Simulation summary

When a C atom (in C8H18HfO2; bonded to O and 3 C; one of 2 alike) of the adsorbed product of the step O-H* + O-Hf(OtBu)3* → (O)2Hf(OtBu)2* + tBuOH (earlier: Hf(OtBu)4 binds at O-H and loses OtBu as tBuOH) on hydroxylated m-HfO<sub>2</sub>(-111) slab with 2.3 singly coordinated and 2.3 bridge-bonded OH groups per nm² of surface (coverage 0.76 per nm²) is calculated with PBEsol ΔSCF on r2SCAN+rVV10 geometries (remark: not checked against measurements; the product may have lower forms), the core-level C 1s binding-energy shift (relative to C bonded to O and 3 C in gaseous Hf(OtBu)4) is -0.47 eV.